ScPd5Zn2 [I4/mmm] | r²SCAN | shear modulus of elasticity 59.5 GPa | Young's modulus E 159 GPa | Poisson ratio 0.33 | mass density 9.89 g/cc | hydrostatic bulk modulus 159 GPa | universal elastic anisotropy index 0.70
NaTm(SeO$_{4}$)$_{2}$ [P$\bar{1}$, #2] | r²SCAN | shear modulus of elasticity 34.4 GPa | Young's modulus E 88.8 GPa | Poisson ratio 0.29 | mass density 5.09 g/cc | hydrostatic bulk modulus 68.6 GPa | universal elastic anisotropy index 0.60
GaAlSeS [P3m1, #156] | r2SCAN+rVV10 | shear modulus of elasticity 19.3 GPa | Young's modulus E 48.3 GPa | Poisson ratio 0.25 | mass density 3.71 g/cc | hydrostatic bulk modulus 25.7 GPa | universal elastic anisotropy index 4.7
ZrW$_{3}$Fe$_{8}$ [P3m1, #156] | r²SCAN | shear modulus of elasticity 103 GPa | Young's modulus E 261 GPa | Poisson ratio 0.27 | mass density 11.3 g/cc | hydrostatic bulk modulus 186 GPa | universal elastic anisotropy index 0.06